At the HSE06 hybrid DFT level, F on O's site next to Ga on Hf's site in HfZrO4 (space group Pc) (polar orthorhombic phase, Hf and Zr in alternate (001) planes, charge +1, spin 1/2, on the O site with 2 Hf and 1 Zr at a mean 2.11 Å, about C1 symmetry, nucleus: Zr with 7 O at 2.02 to 2.37 Å, 2.37 Å from the atom with the most spin) (remark: a lower, rearranged state exists; the isotropic part is numerically unsure by about 3 MHz; the isotropic part lacks core polarization) shows a zirconium-91 principal hyperfine coupling (smallest in magnitude) of 7.77 MHz, an A(⁹¹Zr) principal value (middle in magnitude) of 8.35 MHz and a ⁹¹Zr principal hyperfine coupling constant of largest magnitude of 9.06 MHz.